With DFT (PBEsol), we obtain for a neutral vacancy on the Mo sublattice in molybdenum silicide MoSi (P4/nmm, #129) (periodic cell with 32 atoms) a density of states within about 0.4 eV of the Fermi level of 0.404 states/eV per atom.
Calculations on a Ga atom occupying a Zn lattice site (next to 4 Te) in ordered ZnS₀.₂Te₀.₈ (Cm, #8) (1 out of 25) with r2SCAN meta-GGA yield a lattice constant a of 7.302 Å, a lattice constant b of 21.24 Å, a lattice constant c of 4.237 Å, a mean distance from the doped site to its 4 nearest neighbours of 2.711 Å and a change in volume per atom of 0.810 %.
With BEEF-vdW, we obtain for IrNi6Cu (Fmmm) a calculated band gap of 0.0 eV.
Calculations on Pd substituting for Ag in Cr2AgSe4 (I41/amd) (1 in 4) with r2SCAN meta-GGA yield a density of states within about 0.4 eV of the Fermi level of 0.368 states/eV per atom, a spin polarisation near the Fermi level of 31.52 %, a net spin moment of the cell of 21.07 μB and a largest spin moment on one atom of 3.117 μB.
Calculations on a nanosheet of InGeTe (R3̄m, #166) (N = 2 layers) with HSE06+D3(BJ) yield a calculated smallest direct gap of 0.437 eV.
With BEEF-vdW, we obtain for a neutral vacancy on the In sublattice (4-fold site) in Ni-In compound Ni₃In₇ (Im3̄m, #229) (periodic cell with 40 atoms) a density of states within about 0.4 eV of the Fermi level of 0.382 states/eV per atom.
Calculations on a Pt atom occupying a Co lattice site (site 5 of 5) in Fe-Co-Ni compound Fe₂Co₅Ni₃ (P3m1, #156) (dopant: Pt, 20%) with HSEsol yield a density of states within about 0.4 eV of the Fermi level of 0.385 states/eV per atom, a spin polarisation near the Fermi level of -42.78 %, a net spin moment of the cell of 16.4 μB and a largest spin moment on one atom of 3.168 μB.
With SCAN, we obtain for the neutral N interstitial in ZrHf₃C₂Te₂ (P3m1, #156) (periodic cell with 32 atoms) a density of states within about 0.4 eV of the Fermi level of 0.249 states/eV per atom.
Calculations on the (010) face of Au-In-Al compound Au₃InAl (P2₁/m, #11) (slab thickness = 8.5 Å) with r2SCAN meta-GGA yield a surface energy of 0.8 J/m2.
With optPBE-vdW, we obtain for the (001) face of barium tin oxide BaSn₂O₃ (Imma, #74) (slab thickness = 10.3 Å) an ionization energy of 4.4 eV.
Calculations on the In-Sn-Ga-Bi compound In₃Sn₃GaBi (Pmm2, #25) with DFT (PBEsol) yield an energy of formation of 0.0 eV/atom.
Calculations on neutral antisite W on the Ir sublattice (site 1 of 3) in W-Ru-Ir compound W₂Ru₃Ir₃ (Pm, #6) (periodic cell with 32 atoms) with HSEsol yield a density of states within about 0.4 eV of the Fermi level of 0.410 states/eV per atom.
With HSE06 hybrid DFT, we obtain for a nanosheet of ordered MoSe₁.₅Te₀.₅ (remark: doubtful) an electron affinity of 4.1 eV.
Calculations on the (001) face of hafnium germanide HfGe (Fm3̄m, #225) (slab thickness = 10.7 Å) with r²SCAN+SOC yield a surface energy of 1.0 J/m2.
Calculations on the (110) face of Sc-Ti-Ir-Ni compound ScTiIrNi (F4̄3m, #216) (slab thickness = 6.6 Å) with MACE-MPA-0 (machine-learned potential) yield a surface energy of 1.4 J/m2.
Calculations on a Pb atom occupying an Y lattice site (8-fold site) in Mn5Si3-type Y₅Si₃ (1 out of 30) with BEEF-vdW yield a density of states within about 0.4 eV of the Fermi level of 0.660 states/eV per atom.
Calculations on the (110) face of FeB-type zirconium monogermanide (slab thickness = 6.8 Å) with r2SCAN meta-GGA yield a density of states within about 0.2 eV of the Fermi level of 0.600 states/eV per atom.
Calculations on Se8Te3O (C2) with r²SCAN+rVV10 (remark: doubtful: it relaxed to a cell whose proportions differ from the given one's by over 8%) yield an energy of formation of 0.0 eV/atom.
Calculations on the (100) face of hafnium zirconium tin sulfide HfZrSn₂S₈ (I4̄m2, #119) (slab thickness = 4.2 Å) with SCAN+rVV10 yield a calculated band gap of 1.8 eV.
With mBEEF, we obtain for Sb substituting for Sn (site 1 of 3) in TiFe6Sn6 (P6/mmm) (1 in 18) (remark: not the ground state; doubtful: it includes the strain energy of another functional's geometry) a substitution energy of 0.1 eV.
Calculations on the (112̄0) face of Al₂NP (R3m, #160) (slab thickness = 5.2 Å) with HSE06 hybrid DFT yield a calculated band gap of 1.7 eV.
Calculations on a (001) slab of Ba-Sn-Bi compound BaSnBi₂ (around 9 Å in thickness, indices relative to the ordered structure's axes, outermost Bi exchanged for As) with rMS-RPBEl (remark: doubtful: the cells may differ in a second way, such as a distortion that only some of them made, so their differences needn't come from the stated change) yield a work function of 3.6 eV.
Calculations on a (11-20) film of Pt2Zn4AlSi (about 10 Å thick (on the ordered crystal's own axes), with Pd for the outermost Pt) with SOGGA (remark: doubtful) yield a density of states within about 0.2 eV of the Fermi level of 0.317 states/eV per atom.
Calculations on a neutral Bi interstitial in CaSn2Bi2 (Cmcm) (30-atom cell, from the pure elements) with r2SCAN meta-GGA yield a defect formation energy of 0.7 eV.
Calculations on the Mo-Mn-Ga compound MoMn₂Ga (Fm3̄m, #225) with DFT (PBEsol) yield a lowest optical phonon at the zone centre (negative if imaginary) of 162.1 cm⁻¹.
Calculations on a neutral vacancy on the Pd sublattice (site 5 of 5) in palladium copper antimonide Pd₁₂CuSb₃ (P4/mmm, #123) (periodic cell with 32 atoms) with r²SCAN+SOC yield a density of states within about 0.4 eV of the Fermi level of 0.503 states/eV per atom.
Calculations on the (101̄1) face of GeSb₂Se₂Te₂ (R3̄m, #166) (slab thickness = 10.6 Å) with r2SCAN meta-GGA yield an ionization energy of 4.6 eV.
Calculations on the (112̄0) face of strontium platinum oxide SrPtO₃ (R3̄, #148) (slab thickness = 8.3 Å) with HSEsol+SOC yield an electron affinity of 3.3 eV.
In experiments on Sc2O3 (Ia-3), the bulk modulus is 154 GPa. Calculations on scandium(III) oxide (Sc₂O₃) (R3̄c, #167) with r2SCAN meta-GGA yield a bulk modulus of 188 GPa.
Calculations on the (100) face of Ta-Mo compound TaMo₆ (I4/mmm, #139) (slab thickness = 7.9 Å) with r²SCAN+SOC yield a work function of 3.9 eV.
With HSE06 hybrid DFT, we obtain for the Ti-Ni-Cu compound TiNi₅Cu₂ (I4/mmm, #139) a calculated band gap of 0.0 eV.
Calculations on the (001) face of lutetium orthoaluminate perovskite (slab thickness = 7.6 Å) with HSE06 hybrid DFT yield an ionization energy of 7.2 eV.